According to rev-vdW-DF2, a 4-layer stack of BN in Ab Ca Ac Ca stacking (anion positions in capital letters, lowest atomic plane first) (remark: not checked against measurements) has an a (constrained to the monolayer lattice constant aML) of 2.509 angstrom, an interlayer binding energy per unit area per interface of 21.06 meV/Å², a ΔV (top vacuum − bottom vacuum) of -138.1 mV and a vertical 2D polarization (up is positive) of -1.223 pC/m.

According to r2SCAN+rVV10, planar-constrained hexagonal h-GaN with 8.33% of the cations replaced by La (in-plane cell vectors of the wurtzite phase's (0001) plane scaled by +3% biaxial strain, one special quasi-random Ga44La4N48 cell) (remark: not checked against measurements) has a lattice parameter a of 3.346 angstrom and a unit-cell parameter c of 4.908 angstrom.

According to scalar-relativistic ωB97M-V, the Y–Tc pair (neutral atoms, isolated) (lowest state identified, spin-unrestricted SCF) (remark: unlike r2SCAN's) has a difference between the numbers of majority- and minority-spin electrons at 0.4 Å of 2.

According to rev-vdW-DF2, one Rh atom on free-standing pristine monolayer 1H-NbS2 (at the transition state for passing through) has an atom-to-midplane distance of the sheet of 0.62 angstrom, a net Bader charge of Rh of 0.01 e, a local magnetic moment on the Rh atom from Hirshfeld partitioning of 0.00 μB, a total spin magnetic moment of 0 μB, a minimum Rh–S distance of 2.32 angstrom and a minimum Rh–Nb distance of 2.42 angstrom.

At the RPBE//r2SCAN+rVV10 level, the reaction Ru(EtCp)2 → C14H17Ru* + H* (by C-H scission; Ru(EtCp)2 = bis(ethylcyclopentadienyl)ruthenium) on clean (111) facet of Cu (0.88 nm² surface unit cell) (remark: r2SCAN+rVV10 missed its lab check on barriers; crowded by its periodic images) shows a transition-state energy relative to the adsorbed state of 1.83 eV and an apparent barrier (transition state vs. separated reactants) of 2.36 eV.

At the harmonic transition-state theory on optB88-vdW//rev-vdW-DF2 level, the reaction AlH(CH3)* → AlH* + CH3* on Al-terminated Al3Ta(110) (remark: the same calculation in rev-vdW-DF2 missed its lab check on barriers) shows a 200 °C forward rate constant, log10(k/s⁻¹) of 4.0, a 300 °C forward rate constant, log10(k/s⁻¹) of 5.4, a 400 °C forward rate constant, log10(k/s⁻¹) of 6.4 and a log10 of the reverse rate coefficient in s⁻¹ per surface site at 300 °C, for unit coverages of the reacting species of 10.7.

At the HSE06-D3(BJ)//r2SCAN+rVV10 level, the etch step (*Si)2(*SiF)SiF + ClF(g) → (*Si)(*SiF)SiF2 + *SiCl (ClF breaking the Si-Si back bond) on F/Si(100)-(2×1) with F-Si-Si-F dimers (1.18 nm² supercell) (remark: not checked against measurements) shows an energy change on adsorption of the intact reactant (negative if bound) of -0.23 eV and a reaction energy from separated reactants to product of -3.78 eV.

At the r²SCAN level, Mo substituting for Sc at the Σ5 (210)[001] symmetric tilt grain boundary in L1_2-Al3Sc (substitutional at the most compressed Sc site, one solute per 1.12 nm²) (remark: not checked against measurements) shows a segregation energy relative to a substitutional site in bulk Al3Sc (negative = favorable segregation) of -0.42 eV.

According to ωB97X-D3(BJ), gaseous P(NH2)3⁺ (doublet, cation of: triaminophosphine) has a net Hirshfeld charge on the P atom of 0.51 e, a Hirshfeld partial charge of each amido group of 0.17 e, an integrated spin density on the P atom (Hirshfeld partitioning) of 0.53 and a Hirshfeld spin population per amido ligand of 0.16.

At the harmonic transition-state theory on RPBE//rev-vdW-DF2 level, NH3* dissociation into NH2* + H* on the Rh(111) surface at an acac coverage of 1.3 nm⁻² (1.57 nm² cell, acac: acetylacetonate) (remark: any barrier to entering the layer is left out) shows a common logarithm of the reaction probability per surface collision from the gas phase at 300 °C, layer blocking not included of -9.3.

According to TASK on r2SCAN+rVV10 geometries, a short-circuited Ir(111)/ZrO2(001)/Ir(111) capacitor with a polar Pca2_1 film (8-cation-layer monodomain film, abrupt interfaces, face-centered cubic iridium strained to match, cubic fluorite as the polarization reference) (remark: the same calculation in r2SCAN+rVV10 missed its lab check; the electrode is strained by up to 6.2%; includes any change in the interface's bonding) has a Φn(P away from electrode) − Φn(P toward electrode) of 0.30 eV.

At the HSE06 ΔSCF on r2SCAN+rVV10 geometries level, a C atom (bonded to 3 F and C; C-F 1.33 to 1.38 Å, C-C 1.51 Å) of intact adsorbed hexafluoroacetylacetone (enol) on amorphous HfO2 bearing 6.7 OH groups per square nanometer (surface concentration Γ = 0.84 nm⁻²) (remark: not checked against measurements; one small patch, and a learned potential made the glass; at best metastable, as a reacted form is lower; a bond of the surface opens; less sure, as electrons probably drifted into a level that the hole pulls down) shows a ΔEB(C 1s) relative to the free Hhfac molecule's C bonded to 3 F and C (non-H neighbours at 1.32, 1.34, 1.35 and 1.54 Å) of -1.21 eV.

According to ωB97M-V//ωB97X-D3(BJ), the gas-phase dissociative ionization e⁻ + ScEtCl2 → ScCl2⁺ + C2H5 + 2 e⁻ (remark: not checked against measurements) has a thermochemical onset at 0 K of 10.02 eV.

At the RPBE//rev-vdW-DF2 level, the Al(N(CH3)2)2Cl adsorbate on the aluminum-terminated (110) face of gamma-TiAl (remark: the same calculation in rev-vdW-DF2 missed its lab check) shows an adsorption energy ΔE_ads (exothermic negative) of -1.40 eV and a ΔE_form, energy zero set by solid Al and CH4, NH3, HCl and H2 gases of 1.79 eV.

At the HSE06 on r2SCAN geometries level, a Ga atom (bonded to 4 O at 1.83 to 1.85 Å) in amorphous InGaO_x (In/Ga = 1/1) (quenched, defect-free, sample ID 4) (remark: such values missed their lab check; a learned potential made the glass) shows a ⁷¹Ga NMR quadrupolar coupling parameter C_Q of 13.1 MHz.

At the HSE06 on r2SCAN geometries level, an H atom (neighbours Zn at 1.71 Å (which has 3 O), Zn at 1.82 Å (4 O), Zn at 2.12 Å (4 O); nearest O at 2.51 and 2.62 Å) at interstitial H (charge 0; as H on metal; nearest metals Zn at 1.7 Å, Zn at 1.8 Å, Zn at 2.1 Å, Zn at 3.0 Å and Zn at 3.1 Å) in amorphous InZnO_x (In/Zn = 1/5) (remark: a learned potential made the glass; the structure isn't a minimum in HSE06; this form is never the stable one in HSE06) shows an isotropic part of the ¹H hyperfine tensor of 598 MHz, a smallest-magnitude principal value of the ¹H hyperfine tensor of 595 MHz, a ¹H A-tensor principal value (middle by absolute value) of 597 MHz and a ¹H HFCC (largest-magnitude principal component) of 601 MHz.

At the LAK on r2SCAN geometries level, an O atom (neighbours Ga at 1.87 Å (which has 4 O), Ga at 1.88 Å (4 O), Zn at 2.01 Å (5 O); H at 2.16 Å; 2.16 Å from the defect) at interstitial H (charge 0; as H on metal; nearest metals Zn at 1.9 Å, Ga at 1.9 Å, Ga at 2.2 Å, Ga at 2.9 Å and Zn at 2.9 Å) in amorphous GaZnO_x (Ga/Zn = 5/1) (remark: a learned potential made the glass; this form is never the stable one in HSE06) shows an integrated s spin density within the atom's PAW sphere of 0.003 electrons and a p spin population ρp inside the atom's PAW sphere of 0.090 electrons.

According to r2SCAN+rVV10, a C atom (bonded to 3 H and C; one of 2 alike) of intact adsorbed iPrOH on amorphous InGaZnO4 bearing 6.9 OH groups per square nanometer (surface concentration Γ = 0.86 nm⁻²) (remark: one small patch, and a learned potential made the glass; the surface is metastable, as it has a lower form) has an interatomic distance between bonded C and H atoms of 1.09 angstrom, a C-C bond distance of 1.51 angstrom and a height relative to the topmost heavy atom of the surface before adsorption of 1.0 angstrom.

According to r²SCAN, an In atom (bonded to 6 O; 2.88 Å from the defect) at interstitial H (charge -1; as a hydroxyl; nearest metals In at 2.6 Å, In at 2.7 Å, In at 2.8 Å, In at 2.9 Å and In at 2.9 Å) in amorphous InZnO_x (In/Zn = 5/1) (remark: not checked against measurements; a learned potential made the glass; it may ionize in a larger cell; metals trap two of the electrons, and in HSE06 such forms are almost never as stable as charge +1; includes a lasting rearrangement of the glass; without the cell's charged background, about 0.2 eV higher per unit of positive charge; with the core hole its sign may differ) has an initial-state ΔBE(In 1s) vs. the In mean in the defect-free film of 0.08 eV and an In 1s binding energy shift in the initial-state approximation, relative to the same atom without the defect of 0.21 eV.

According to r2SCAN+rVV10, a surface Mo atom (bonded to 10 Mo, and to P and Cl of the adsorbate; 0.1 Å above the adsorbate-free surface's top heavy atom) beside reacted PCl3 (split into P (on Mo) and 3 × Cl (on Mo)) on uncovered (110) face of molybdenum (surface concentration Γ = 0.89 nm⁻²) (remark: other products may be lower) has a minimum Mo–Mo bond length of 2.67 angstrom, a largest bonded Mo–Mo distance of 3.29 angstrom, a Mo–P bond length to the adsorbate of 2.43 angstrom and a Mo–Cl bond length to the adsorbate of 2.63 angstrom.

At the RPBE//rev-vdW-DF2 level, CH2CHN(CH2)CH2 surface species on a NiSi2(111) slab with silicon termination (remark: the same calculation in rev-vdW-DF2 missed its lab check) shows a formation energy E_f with respect to gaseous CH4, NH3 and H2 of 5.25 eV.

According to transition-state theory on ωB97M-V//PBE0-D3(BJ), the gas-phase reaction Pt(MeCp)Me3 + H2 → Pt(MeCp)HMe2 + CH4 (remark: not checked against measurements; oxidative addition wasn't searched) has a log10(k′/s⁻¹), with k′ the pseudo-first-order rate constant at 100 Pa co-reactant and 200 °C of -16.9, a log10(k′/s⁻¹), with k′ the pseudo-first-order rate constant at 100 Pa co-reactant and 300 °C of -13.2 and a log10(k′/s⁻¹), with k′ the pseudo-first-order rate constant at 100 Pa co-reactant and 400 °C of -10.7.

At the TASK level, interstitial H near the interface of SiO2 on Si0.75Ge0.25(001) strained to Si (3.9 Å into the Si0.75Ge0.25 from interface 2, bonded to 2 Si at charge +1, bonded to 1 Si at charge -1) (remark: one site in one model; the same calculation in HSE06 missed its lab check) shows a +1/-1 CTL relative to the Si0.75Ge0.25 VBM of 0.36 eV.

According to LAK on r2SCAN geometries, an In atom (bonded to 5 O and 1 H; to 6 O without the defect; 2.18 Å from the defect) at an O vacancy holding one H (charge +1; as H on metal; the missing O was bonded to 1 In, 1 Ga and 1 Zn; nearest metals Ga at 1.8 Å, Zn at 1.9 Å, In at 2.2 Å, In at 3.5 Å and Ga at 3.5 Å) in a-In–Ga–Zn–O with cation ratio In:Ga:Zn = 2:1:2 (remark: such values missed their lab check, which had only other elements; a learned potential made the glass) has a ¹¹⁵In C_Q of -238 MHz.

According to r2SCAN+rVV10, tBuNHNH2 adsorbed on α-cristobalite SiO2(101) with 4.9 single silanols per nm² (coverage 0.61 per nm², intact) has a shortest H···N hydrogen-bond distance (surface O-H donor) of 1.71 angstrom.

At the r2SCAN with semicore states level, an In atom (bonded to 5 O at 2.04 to 2.24 Å) in amorphous In-Ga-Zn oxide (In:Ga:Zn = 1:2:1) (defect-free, quenched sample 1) (remark: such values missed their lab check, which had only other elements; a learned potential made the glass) shows a ¹¹⁵In C_Q of -398 MHz.

According to RPBE, Al substituting for Mo at the coincidence interface of tetragonal MoSi2(110) with Ti-terminated TiN(111) (one solute atom per 0.71 nm², matched at 4:9 surface cells, rotated by 0.1°, TiN strained by 0.9% and 0.6%) (remark: not checked against measurements; an idealized interface, with no sites tried inside the TiN) has a segregation energy at the most stable site, relative to a substitutional site in bulk MoSi2 (negative = favorable segregation) of -2.21 eV.

According to PBE0-D3(BJ)//ωB97X-D3(BJ), Br⁻ production by DEA to gas-phase IrBr(CO)2 with Ir(CO)2 as the neutral fragment (remark: not checked against measurements) has a thermochemical onset at 0 K of 0.22 eV.

At the LAK on r2SCAN geometries level, a Zn atom (bonded to 3 O; to 4 O without the defect; 2.48 Å from the defect) at an O vacancy holding one H (charge -1; as H on metal; the missing O was bonded to 2 Ga and 2 Zn; nearest metals Ga at 1.1 Å, Ga at 1.7 Å, Zn at 2.5 Å, Ga at 3.2 Å and Zn at 3.4 Å) in amorphous Ga-Zn oxide (Ga:Zn = 2:1) (remark: such values missed their lab check; a learned potential made the glass; metals trap two of the electrons, and in HSE06 such forms are almost never as stable as charge +1; includes a lasting rearrangement of the glass) shows a ⁶⁷Zn quadrupolar coupling constant C_Q of 43.6 MHz.

According to HSE06 on r2SCAN geometries, a Zn atom (bonded to 4 O; 3.79 Å from the defect) at interstitial H (charge -1; as H on metal; nearest metals Ga at 1.7 Å, Zn at 2.0 Å, Zn at 2.4 Å, Zn at 2.8 Å and Zn at 3.2 Å) in a-In–Ga–Zn–O with cation ratio In:Ga:Zn = 2:1:3 (remark: such values missed their lab check; a learned potential made the glass; usually not the lowest form at this charge) has a ⁶⁷Zn quadrupolar coupling constant C_Q of 29.7 MHz.

According to rev-vdW-DF2, antimony cluster (n = 3) on a bare alpha-phase Al2O3(0001) substrate (most stable cluster geometry obtained, surface reaction not included) (remark: the same calculation in r2SCAN+rVV10 missed its lab check; the flat form isn't level) has an Eb/n relative to isolated adatoms (positive = attractive) of 1.26 eV, a reaction energy for cluster(N) → cluster(N−1) + isolated adatom, all adsorbed of 1.66 eV and a per-atom atomisation energy of the adsorbed cluster into gas-phase atoms, leaving the clean slab of 2.49 eV.

According to CCSD(T)//ωB97X-D3(BJ), Pt(CH3)2(CO)2 + NH3 → PtH(CH3)2(NH2)(CO)2 (gas phase, oxidative addition) (remark: the same calculation in ωB97M-V missed its lab check on activation energies; its basis overbinds saddles with such heavy atoms, so the barrier is probably too low) has an enthalpy of activation at 298 K (singlet pathway, from separated reactants) of 265.4 kJ/mol.